Cd2InGaGe2N6 in I-42d by DFT-r2SCAN => average volume per atom 13 Å³ per atom